{"compound": "(010) SrPt₂As₂ surface", "space_group": "#14", "system": "6.7 Å film", "method": "HSE06 hybrid DFT", "workfunction [eV]": 3.96}
{"compound": "Co₂AuCuSn₄", "space_group": "#164", "method": "DFT (PBEsol)", "volume [Å3/atom]": 18.1}
{"compound": "Ti2VMo2", "system": "(0001) film, about 14 Å thick (on the ordered crystal's own axes), with Nb for the outermost Ti", "method": "DFT (PBEsol)", "computed energy gap [eV]": 0.00}
{"compound": "PdAu₂In", "space_group": "#119", "system": "Mg_In, 1 in 8", "method": "HSE06 hybrid DFT", "electronic density of states near the Fermi level (within about 0.4 eV) [states/eV per atom]": 0.268}
{"compound": "Ta4NbMo2C7", "space_group": "Cm", "system": "neutral C vacancy (next to 1 Mo, 2 Nb and 3 Ta), 42-atom cell", "method": "GAM", "electronic density of states near the Fermi level (within about 0.4 eV) [states/eV per atom]": 0.408}
{"compound": "Mg3Au2Ag2", "space_group": "R-3m", "system": "(0001) surface, 13.4 Å film", "method": "r2SCAN meta-GGA", "surface energy γ [J m-2]": 0.96}
{"compound": "HfMoAs", "space_group": "#157", "system": "Sn_As (9-fold site), 1 in 9", "method": "BEEF-vdW", "remark": "doubtful: it includes the strain energy of another functional's geometry", "substitution energy [eV]": 1.83}
{"compound": "(112̄0) CaAu₂AgAl₂ surface", "space_group": "#164", "system": "8.9 Å film", "method": "r2SCAN meta-GGA", "electronic density of states near the Fermi level (within about 0.2 eV) [states/eV per atom]": 0.406}
{"compound": "(100) YBiSe surface", "space_group": "#129", "system": "6.3 Å film", "method": "DFT (PBEsol)", "surface energy γ [J m-2]": 0.79}
{"compound": "Hf₂Si", "space_group": "#140", "experimental value": "formation enthalpy -190 kJ/mol (298 K)", "method": "r2SCAN meta-GGA", "E_f [eV per atom]": -0.79}
{"compound": "Y2Ru3CoSi4", "space_group": "P-4m2", "system": "neutral Co-on-Ru antisite (site 3 of 3), 30-atom cell", "method": "HSE03", "electronic density of states near the Fermi level (within about 0.4 eV) [states/eV per atom]": 0.340}
{"compound": "SrAu2SiSe4", "space_group": "I222", "system": "(100) surface, 13.1 Å film", "method": "HISS", "electron affinity χ [eV]": 3.41}